First-principles data

Crystal, Symmetry, Theory, Remark, Calculated band gap [eV], experiment
LiLuAg, P-62m, hybrid DFT (HSE06), -, 0.00, -
Cs₃TeO₄H, "P4̄3m, cubic", mBEEF, -, 1.11, -
Ca₂Ag₃, "P3̄m1, trigonal", DFT (r2SCAN), -, 0.00, -
ordered Cd₀.₁₂₅Zn₀.₈₇₅S₀.₆₂₅Se₀.₃₇₅, "P3m1, trigonal", N12, -, 1.57, -
MgZn₂Te₃, "P3m1, trigonal", DFT (r2SCAN), -, 1.88, -
LT-ZrMo₂O₈, -, r²SCAN+D3(BJ)-ATM, -, 3.62, -
RbNaZnO₂, "I4mm, tetragonal", BLYP, -, 1.71, -
ordered Mg₀.₅Cd₂.₅Pt₂Au, "I4/mmm, tetragonal", DFT (r2SCAN), -, 0.00, -
ordered K₀.₅Li₀.₅InSe₂, "I4̄, tetragonal", DFT (r2SCAN), -, 1.91, -
MnO, "P6₃mc, hexagonal", PBEsol+DMFT, not the ground state, 2.16, MnO (Fm-3m): band gap 3.6 eV (298 K)
W₃Ga, "Pm3̄n, cubic", DFT (r2SCAN), -, 0.00, -
PbAt₂, "P6₃mc, hexagonal", hybrid DFT (HSE06), -, 2.11, -
Y₂CS, "R3̄m, rhombohedral", HISS, -, 0.77, -
Sn₂CN₄, "Aea2, orthorhombic", BLYP, -, 1.35, -
Si₂GeC, "P4̄m2, tetragonal", hybrid DFT (HSE06), -, 0.00, -
MgOsO₄, "P2/c, monoclinic", r²SCAN+rVV10, -, 0.00, -